Calculated properties

formula, symmetry, system, method, result, measured
PbGeO3, R-3, -, r2SCAN meta-GGA, density 6.35 g/cm³; energy above competing phases -20 meV/atom; cohesive energy 4.69 eV/atom, PbGeO3 (phase not stated): density = 6.54 g/cm³ (single crystal)
Ga2SrAs2, "R-3m, #166", -, r2SCAN+rVV10, calculated band gap 0.00 eV, -
(021) Sc6GeS3 surface, "C2/m, #12", -, r2SCAN meta-GGA, surface energy 1.08 J/m2, -
(0001) kagome iron monostannide surface, "P6/mmm, #191", -, RPBE, adsorption energy of H by RPBE -0.66 eV; adsorption energy of N by RPBE -0.26 eV; adsorption energy of H less that of N by RPBE -0.403 eV, -
(001) La5Sb4Te surface, "Immm, #71", -, r2SCAN+rVV10, work function 2.87 eV, -
Ga6Pd4Ca, "P-6m2, #187", -, r2SCAN meta-GGA, formation energy -0.60 eV/atom, -
Ga2MgTe4, "I-4, #82", "neutral Te monovacancy (V_Te), tellurium-rich environment", r2SCAN+rVV10, formation energy 2.51 eV, -
TaZr4C5, "I4/mmm, #139", -, r2SCAN meta-GGA, surface energy of the lowest termination of the easiest face at the C-rich limit 1.70 J/m², -